First-principles data

Formula	Space group	Method	Result
Ni4Zn3Sn	I4/mmm	DFT-r2SCAN	D(E_F) with spin-orbit interaction 0.59 per eV per atom
Ba2 Mg1 Pt2	Immm, orthorhombic	DFT-r2SCAN	magnitude of C_Q(Mg) 13.7 MHz; max. NQR freq. (Mg) 3.64 MHz
N1 Nb3 Zn3	Fd3̄m, cubic	DFT-r2SCAN	mean Bader charge on niobium atoms 0.99 e; mean Bader charge on zinc atoms -0.39 e; mean Bader charge on nitrogen atoms -1.81 e
Ag2HfAs2O6	C2/m	r²SCAN shifted to the HSE06 gap	b-axis refractive index at 589 nm 1.98; principal refractive index at 589 nm (37° from a) 2.06; index of refraction at 589 nm for light polarized 52° from the c-axis 2.10